Calculated properties

Crystal & Symmetry & System & Theory & Result \\
\hline
B$_{4}$Rh$_{2}$Ta & Immm & +1.5% strain along the [001] axis, no transverse cell relaxation & r²SCAN & avg. NN distance r$_{NN}$ 2.034 angstrom; shortest B–neighbor distance in the first coordination shell 1.830 angstrom; longest center-to-vertex distance in the B coordination polyhedron 1.853 angstrom \\
AuPtY$_{2}$ & P4/mmm & keeping the Ca$_{2}$PtAu lattice & r²SCAN & avg. NN distance r$_{NN}$ 3.045 angstrom; mean distance d$_{avg}$ of the 14 nearest atoms from the Y site 3.271 angstrom \\